Q: What does r2SCAN give for a neutral Tl interstitial in GdTlS2 [R-3m] (28-atom cell, from the pure elements)?
A: The formation energy is 2.38 eV.

Q: What does r2SCAN+D4 give for a neutral Ga vacancy in In2Ga2AlAs5 [I-4m2] (30-atom cell, from the pure elements)?
A: The formation energy is 3.94 eV.

Task: estimate the SevenNet-0 (machine-learned potential) result for the neutral point defect V(Y) (next to 1 In and 5 Se) in tetragonal Y5InSe4 [I4/m] (30-atom cell, chemical potentials of the pure elements).
Answer: formation energy 1.27 eV

Task: estimate the PET-OMat-S (machine-learned potential) result for the neutral point defect V(Pd) (site 4 of 4) in tetragonal Ca2MnPd9 [P4/mmm] (24-atom cell, chemical potentials of the pure elements).
Answer: formation energy 1.06 eV

Q: What does HSE06 give for the neutral point defect In(La) (10-fold site) in tetragonal La3In4Ge [I4/mcm] (32-atom cell, chemical potentials of the pure elements) (remark: doubtful: it includes the strain energy of another functional's geometry)?
A: The formation energy is 2.74 eV.

Q: What does r2SCAN give for the neutral point defect Rh(Si) in orthorhombic YRh2NiSi2 [Imma] (36-atom cell, chemical potentials of the pure elements)?
A: The formation energy is 1.71 eV.

Task: estimate the PET-OMat-S+D3(BJ) (machine-learned potential) result for the neutral point defect Sn(i) in rhombohedral KNaSn2Cl6 [R3] (30-atom cell, chemical potentials of the pure elements).
Answer: formation energy 1.32 eV

Q: What does r2SCAN give for the neutral point defect V(Ga) (site 6 of 6) in rhombohedral Ga3AlAs4 [R3m] (48-atom cell, chemical potentials of the pure elements) (remark: doubtful)?
A: The formation energy is 3.87 eV.

Q: What does MACE-MPA-0 (machine-learned potential) give for the neutral point defect V(S) (site 2 of 3) in hexagonal La3CrAlS7 [P63] (24-atom cell, chemical potentials of the pure elements)?
A: The formation energy is 3.35 eV.

Task: estimate the PBEsol result for the neutral point defect Co(Ti) in tetragonal TiCo4Al5 [P4/mmm] (40-atom cell, chemical potentials of the pure elements).
Answer: formation energy 0.88 eV

Task: estimate the HSE06 result for the neutral point defect Sn(I) in tetragonal Cs2SnCl2I2 [I4/mmm] (35-atom cell, chemical potentials of the pure elements).
Answer: formation energy 4.03 eV

Task: estimate the PBEsol result for the neutral point defect V(N) (site 6 of 6) in orthorhombic ScAlN2 [Pmm2] (48-atom cell, chemical potentials of the pure elements).
Answer: formation energy 3.97 eV

Q: What does r2SCAN+rVV10 give for a neutral O interstitial in Mn2Ni3Ge [R-3m] (24-atom cell, from the pure elements) (remark: doubtful: it includes the strain energy of another functional's geometry)?
A: The formation energy is -1.00 eV.

Task: estimate the LDA result for a neutral Cd vacancy (site 2 of 2) in MgCd2Zn4O7 [Cm] (42-atom cell, from the pure elements) (remark: doubtful: it includes the strain energy of another functional's geometry).
Answer: formation energy 3.20 eV

Q: What does HSE06 give for the neutral point defect V(P) (site 3 of 6) in rhombohedral In2Ga2P3As [R3m] (48-atom cell, chemical potentials of the pure elements) (remark: doubtful: it includes the strain energy of another functional's geometry)?
A: The formation energy is 3.26 eV.

Q: What does optPBE-vdW give for a neutral P-on-Ga antisite (next to 2 P and 2 Sb) in Ga8P5Sb3 [R3] (32-atom cell, from the pure elements) (remark: doubtful: it includes the strain energy of another functional's geometry)?
A: The formation energy is 1.45 eV.

Q: What does r2SCAN+rVV10 give for a neutral Sb-on-Ni antisite (site 2 of 3) in Ca2Ni4InSb3 [P-4m2] (30-atom cell, from the pure elements)?
A: The formation energy is 1.92 eV.

Q: What does MS0 give for the neutral point defect V(Si) (site 6 of 7) in monoclinic TaSi7C8 [Cm] (32-atom cell, chemical potentials of the pure elements) (remark: doubtful: it includes the strain energy of another functional's geometry)?
A: The formation energy is 5.30 eV.

Q: What does MS-PBEl give for a neutral O vacancy (site 1 of 4) in AsNbO4 [Pc] (24-atom cell, from the pure elements) (remark: doubtful: it includes the strain energy of another functional's geometry)?
A: The formation energy is 3.77 eV.

Task: estimate the LDA result for the neutral point defect V(Se) (site 1 of 5) in trigonal Zr4SnSe5Te5 [P3m1] (45-atom cell, chemical potentials of the pure elements) (remark: doubtful: it includes the strain energy of another functional's geometry).
Answer: formation energy 3.34 eV

Q: What does r2SCAN give for the neutral point defect V(N) in triclinic HgZnC4N4Se4 [P1] (28-atom cell, chemical potentials of the pure elements) (remark: doubtful: it relaxed to a cell whose proportions differ from the given one's by over 8%)?
A: The formation energy is 2.97 eV.

Task: estimate the HSE06 result for the neutral point defect Ge(Ca) in tetragonal Ca4GeSe5 [I4] (30-atom cell, chemical potentials of the pure elements) (remark: doubtful: it includes the strain energy of another functional's geometry).
Answer: formation energy 4.30 eV

Q: What does HSE06 give for a neutral Sn-on-Zr antisite (14-fold site) in Zr6Sn2O [P4/mnc] (36-atom cell, from the pure elements) (remark: doubtful: it includes the strain energy of another functional's geometry)?
A: The formation energy is 0.95 eV.

Task: estimate the PET-OMAD-S (machine-learned potential) result for the neutral point defect V(W) (site 2 of 2) in hexagonal TaW4N5 [P-6m2] (40-atom cell, chemical potentials of the pure elements).
Answer: formation energy -2.40 eV